r²SCAN predicts that a (001)-oriented orthorhombic W₂MoCoB₃ surface (space group Cmcm, #63) (outermost layer a half-occupied layer of Co, subsurface WB) has a γ_surf of 3.9 J m-2.
r2SCAN+rVV10 predicts that a (010) slab of anorpiment (As₂S₃) (outermost layer S, subsurface S and As) has a γ_surf of 0.3 J m-2.